Calculated properties

Formula & System & Theory & Remark & Result \\
\hline
bare Ta(110) & surface Ta atom (bonded to H and 10 Ta, and to F of the adsorbate; level with the adsorbate-free surface's top heavy atom) beside reacted HF (split into F (on Ta) and H (on Ta)), coverage 0.81 per nm² & r²SCAN ΔSCF on r²SCAN+rVV10 geometries & its lab check passed, but had no case like this; other products may be lower & core-level Ta 4f7/2 binding energy (from the Fermi level, calibrated to one measured line) 22.23 eV; core-level Ta 4f7/2 binding-energy shift (relative to the substrate's own line) 0.66 eV; initial-state part of the Ta 4f7/2 shift (relative to the substrate's own line) 0.77 eV; final-state (screening) part of the Ta 4f7/2 shift (relative to the substrate's own line) -0.11 eV \\
bare θ-TaN(0001), ending in Ta & surface Ta atom (bonded to H and 3 N, and to C of the adsorbate; level with the adsorbate-free surface's top heavy atom) beside reacted HCOOH (split into CH2O (on Ta) and O (on Ta)), θ = 1.12 nm⁻² & r²SCAN ΔSCF on r²SCAN+rVV10 geometries & its lab check passed, but had no case like this; the surface is metastable, as it has a lower form; its calibration, in a metal, may not carry over; other products may be lower & core-level Ta 4f7/2 binding energy (from the Fermi level, calibrated to one measured line) 22.78 eV \\